- Sc$_{7}$Ge$_{2}$Te$_{2}$ in Imm2, neutral tellurium antisite on the germanium site (TeGe), simulation box of 33 atoms: LDA near-Fermi-level density of states (DOS, window half-width ≈ 0.4 eV) 1.062 states/eV per atom
- Pt$_{2}$SSe$_{2}$Te in Cm, phosphorus substituting for sulfur (PS) (site 1 of 2), 1 in every 6 substituted: rVV10 near-Fermi-level density of states (DOS, window half-width ≈ 0.4 eV) 0.289 states/eV per atom
- intermetallic Mg$_{5}$Zn$_{4}$Al$_{4}$ in P$\bar{1}$: HSE06 near-Fermi-level density of states (DOS, window half-width ≈ 0.4 eV) 0.345 states/eV per atom
- intermetallic AgZnGa in P3m1, germanium substituting for gallium (GeGa), 1 in every 9 substituted: PBEsol (remark: doubtful) near-Fermi-level density of states (DOS, window half-width ≈ 0.4 eV) 0.336 states/eV per atom
- calcium magnesium zinc germanide Ca$_{2}$MgZn$_{4}$Ge$_{3}$ in P$\bar{4}$m2: HSE06 near-Fermi-level density of states (DOS, window half-width ≈ 0.4 eV) 0.171 states/eV per atom
- ScZr5Zn4 in P4/mmm, Hg substituting for Zn (site 1 of 2), 1 in 16: r²SCAN near-Fermi-level density of states (DOS, window half-width ≈ 0.4 eV) 0.754 states/eV per atom
- Pb$_{2}$AsI in R3m, neutral missing iodine atom (VI), simulation box of 28 atoms: AM05 near-Fermi-level density of states (DOS, window half-width ≈ 0.4 eV) 0.186 states/eV per atom
- Ca$_{8}$As$_{5}$S in I$\bar{4}$: HSE06 near-Fermi-level density of states (DOS, window half-width ≈ 0.4 eV) 0.407 states/eV per atom
- intermetallic Ba$_{2}$Ag$_{3}$ZnAl$_{4}$ in P$\bar{4}$m2, neutral zinc antisite on the aluminum site (ZnAl) (site 3 of 3), simulation box of 30 atoms: PBEsol near-Fermi-level density of states (DOS, window half-width ≈ 0.4 eV) 0.579 states/eV per atom
- hafnium iron phosphide Hf$_{4}$FeP in P4/mcc, carbon substituting for phosphorus (CP), 1 in every 4 substituted: r²SCAN near-Fermi-level density of states (DOS, window half-width ≈ 0.4 eV) 0.809 states/eV per atom
- intermetallic Fe$_{13}$Ga$_{3}$ in Amm2: r²SCAN+rVV10 near-Fermi-level density of states (DOS, window half-width ≈ 0.4 eV) 0.513 states/eV per atom, spin polarization near the Fermi level -37.61 %, maximum atom-resolved spin moment 2.797 μB
- MoReSe4 in Pmmn: HSE06+D3(BJ) near-Fermi-level density of states (DOS, window half-width ≈ 0.4 eV) 0.328 states/eV per atom
- Ta$_{2}$CSeTe in P3m1, nitrogen substituting for carbon (NC), 1 in every 7 substituted: rev-vdW-DF2 near-Fermi-level density of states (DOS, window half-width ≈ 0.4 eV) 0.250 states/eV per atom
- intermetallic Hf$_{3}$Fe$_{2}$In$_{3}$ in P31m, tin substituting for indium (SnIn), 1 in every 9 substituted: r²SCAN near-Fermi-level density of states (DOS, window half-width ≈ 0.4 eV) 0.686 states/eV per atom
- Pt2Ni3CuAl6 in Cm: HSEsol near-Fermi-level density of states (DOS, window half-width ≈ 0.4 eV) 0.221 states/eV per atom
- Pt5Cu in P4/mmm, neutral C interstitial, 24-atom cell: r²SCAN+D3(BJ) near-Fermi-level density of states (DOS, window half-width ≈ 0.4 eV) 1.081 states/eV per atom
- Ta2Nb4C3 in Cm, Mo substituting for Nb (site 4 of 4), 1 in 12: HSE03 near-Fermi-level density of states (DOS, window half-width ≈ 0.4 eV) 0.283 states/eV per atom
- calcium scandium rhodium phosphide Ca$_{2}$ScRh$_{7}$P$_{3}$ in I$\bar{4}$m2: r²SCAN near-Fermi-level density of states (DOS, window half-width ≈ 0.4 eV) 0.566 states/eV per atom
- intermetallic ScZnSn in Pnma: vdW-DF2 near-Fermi-level density of states (DOS, window half-width ≈ 0.4 eV) 0.558 states/eV per atom
- Ni$_{4}$CaAsP$_{2}$ in P4/mmm: r²SCAN near-Fermi-level density of states (DOS, window half-width ≈ 0.4 eV) 0.617 states/eV per atom
- Pt5Se7Te3 in P3m1, neutral Pt vacancy (site 1 of 5), 45-atom cell: rev-vdW-DF2 near-Fermi-level density of states (DOS, window half-width ≈ 0.4 eV) 0.344 states/eV per atom
- aluminum silicide Al$_{5}$Si in P31m: PBEsol+D3(BJ) near-Fermi-level density of states (DOS, window half-width ≈ 0.4 eV) 0.432 states/eV per atom
- BaTeSeS in Pmm2: r²SCAN near-Fermi-level density of states (DOS, window half-width ≈ 0.4 eV) 0.188 states/eV per atom, mixing enthalpy with respect to P4mm BaTeSe$_{2}$ and P4mm BaTeS$_{2}$ 13.30 meV/atom
- Nb3In in Pm-3n, Ni substituting for In, 1 in 8: HISS near-Fermi-level density of states (DOS, window half-width ≈ 0.4 eV) 0.892 states/eV per atom